Simulation summary

Q: What does r²SCAN+U shifted to the HSE06 gap give for Bi3FeO6 (space group Cmc21)?
A: The static index of refraction (electronic only) is 2.36, the high-frequency dielectric constant is 5.55, the real refractive index (589 nm) is 2.47, the birefringence in the long-wavelength limit is 0.075, the birefringence Δn at 589 nm is 0.088 and the Abbe no. is 16.

Task: estimate the r²SCAN+U shifted to the HSE06 gap result for BaLa3Cr3TiO12 (space group P2/c).
Answer: static index of refraction (electronic only) 2.23, high-frequency dielectric constant 4.98, real refractive index (589 nm) 2.30, birefringence in the long-wavelength limit 0.022, birefringence Δn at 589 nm 0.027 and Abbe no. 24